Simulation summary

AuZr2 (space group I4/mmm), on the lattice of CuZr2 by DFT (LDA) -> mean Fermi velocity 4.598 10⁵ m/s
ordered KTa0.5Nb0.5O3 (space group Fm-3m, #225) by DFT-PBEsol (remark: without LO-TO splitting) -> highest zone-center phonon 899 cm⁻¹